{"compound": "rhombohedral Pt3Te8", "space_group": "R-3", "method": "anisotropic Eliashberg theory in PBEsol, with spin-orbit coupling", "superconducting critical temperature from the anisotropic Eliashberg equations with spin-orbit interaction [K]": 2.7}
{"compound": "tetragonal tungsten disilicide", "method": "anisotropic Eliashberg theory in PBEsol, with spin-orbit coupling", "superconducting critical temperature from the anisotropic Eliashberg equations with spin-orbit interaction [K]": 0.0}